## the aqueous half-reaction [MoO2F(OH)(H2O)2] + H⁺ + e⁻ ⇌ [MoOF(OH)2(H2O)2]
ωB97M-V/SMD//B3LYP-D4 with no outer waters results
remark: this method missed its lab check; the method's mean absolute error on like measurements is 0.49 V
standard reduction potential E° versus the standard hydrogen electrode: 0.22 V

## (0001) GaN capped with Al2SiO5, N atom (bonded to 1 Al at 1.86 Å and 3 Ga at 1.92 to 1.96 Å; 1.1 Å into the GaN from the interface at the N face (000-1) of GaN) in a stack
PBEsol ΔSCF on HSE06 geometries results
remark: atoms' shifts narrowly missed their lab check; one small model of the interface
N 1s binding energy shift relative to the average inside the GaN layer: -0.21 eV
initial-state contribution to the N 1s core-level shift relative to the mean line inside the GaN: -0.53 eV
total minus initial-state N 1s core-level shift (both relative to the mean line inside the GaN): 0.32 eV